At the r2SCAN level, a substitutional In impurity at the Al site (In_Al) in zinc-blende AlAs [F-43m, no. 216] (zero net charge) shows an interatomic separation r(In-As) for the 4 As atoms closest to In of 2.60 Å and a stretching force constant between indium and each of its 4 nearest arsenic atoms of 6.0 eV/Å².